{"formula": "Ga3PtY", "sg": "No. 107", "xc": "DFT-r2SCAN", "mass density [g/cm3]": 8.74, "energy relative to the most stable decomposition products [meV per atom]": 13, "cohesion energy [eV atom⁻¹]": 4.49, "DOS at EF [per eV per atom]": 0.38}
{"formula": "Ag5Al6", "sg": "C2/m", "xc": "DFT-r2SCAN", "mass density [g/cm3]": 6.44, "energy relative to the most stable decomposition products [meV per atom]": 28, "cohesion energy [eV atom⁻¹]": 3.27, "DOS at EF [per eV per atom]": 0.29}
{"formula": "BeLi2SiS4", "sg": "No. 82", "xc": "r2SCAN+rVV10", "mass density [g/cm3]": 2.11, "energy relative to the most stable decomposition products [meV per atom]": -14, "cohesion energy [eV atom⁻¹]": 4.26}
{"formula": "Nb8AlC4", "sg": "C2/m", "xc": "DFT-r2SCAN", "mass density [g/cm3]": 7.30, "energy relative to the most stable decomposition products [meV per atom]": 63, "cohesion energy [eV atom⁻¹]": 7.11, "DOS at EF [per eV per atom]": 0.51}
{"formula": "Y2SrSi3O10", "sg": "No. 2", "xc": "DFT-r2SCAN", "mass density [g/cm3]": 4.11, "energy relative to the most stable decomposition products [meV per atom]": -5, "cohesion energy [eV atom⁻¹]": 6.72}
{"formula": "Hf3Sc3N5", "sg": "No. 12", "xc": "DFT-r2SCAN", "mass density [g/cm3]": 8.90, "energy relative to the most stable decomposition products [meV per atom]": 67, "cohesion energy [eV atom⁻¹]": 6.93, "DOS at EF [per eV per atom]": 0.29}
{"formula": "Ce2K2Se5", "sg": "No. 64", "xc": "r2SCAN+rVV10", "mass density [g/cm3]": 4.94, "energy relative to the most stable decomposition products [meV per atom]": 55, "cohesion energy [eV atom⁻¹]": 4.43}
{"formula": "D022 Al3V", "xc": "DFT-r2SCAN", "mass density [g/cm3]": 3.79, "energy relative to the most stable decomposition products [meV per atom]": -108, "cohesion energy [eV atom⁻¹]": 4.20, "DOS at EF [per eV per atom]": 0.17}